First-principles data

Within r²SCAN, the (101) tetragonal Mn3B2 surface (P4/mbm, tetragonal) (3.8 Å thick) (remark: doubtful: it includes the strain energy of another functional's geometry) is found to have a surface formation energy of 3.09 J/m2.
Within HISS+SOC, the (010) orthorhombic Ba2ZnAl2 surface (Immm, orthorhombic) (10.3 Å thick) is found to have a DOS near EF (about ±0.2 eV) of 0.728 states/eV per atom.
Within r²SCAN, the point defect Cu_Ni (site 2 of 3) in monoclinic PtNi3Ge4 (Pm, monoclinic) (16.7% Cu-doped) is found to have a unit-cell parameter a of 5.384 Å, a unit-cell parameter b of 3.562 Å, a c-axis length of 5.982 Å, an avg. dopant–NN distance (10 neighbors) of 2.607 Å and a relative variation of the volume per atom of 1.614 %.
Within TM, rhombohedral Zr2V3Ir (R-3m, rhombohedral) (remark: doubtful: the average over energy may be far from the value at the Fermi level itself, and can even change the other way) is found to have a DOS near EF (about ±0.4 eV) of 0.841 states/eV per atom.